Calculated properties

zincblende boron phosphide [F-43m], F in an interstitial position / DD-RSH-CAM / F–B nearest-neighbour bond length for charge +1 1.45 angstrom / F–B nearest-neighbour bond length for charge 0 1.40 angstrom / F–P nearest-neighbour bond length for charge -1 2.00 angstrom
h-boron nitride [P6_3/mmc], F on the N site / r2SCAN+rVV10 / F–B nearest-neighbour bond length for charge 0 1.37 angstrom / F displacement from the ideal lattice site, charge state 0 1.48 angstrom / F–B nearest-neighbour bond length for charge -1 1.36 angstrom / F displacement from the ideal lattice site, charge state -1 1.73 angstrom
cubic boron arsenide [F-43m], F in an interstitial position / HSE06 / F–B nearest-neighbour bond length for charge +1 1.44 angstrom / F–B nearest-neighbour bond length for charge 0 1.42 angstrom